[r²SCAN] chalcopyrite CdSnSb2, -2.4% (100) biaxial strain: V/N = 34.2 Å3/atom
[PBEsol+D3] lanthanum aluminum sulfide (LaAlS2) (space group Pmn21, no. 31): V/N = 20.4 Å3/atom